rhombohedral tin zinc selenide SnZnSe2 (R3m), freestanding sheet, 2L | PBE+D3(BJ) | computed energy gap: 0.62 eV
CuGaSSe (Cc), neutral Se vacancy, under +0.75% of biaxial strain in the (001) plane ({001} on the underlying tetragonal axes), 32-atom cell, from the pure elements | SevenNet-l3i5 (machine-learned potential) | energy of formation: 2.26 eV
HfTiC (R3m), P substituting for C, under +0.5% of biaxial strain in the (0001) plane, 25% P | revTPSS | density of states N(E) averaged over approximately EF ± 0.4 eV: 0.638 states/eV per atom
Nd2O2Te (I4/mmm) | PBEsol | magnetic moment per atom: 1.20 μB per atom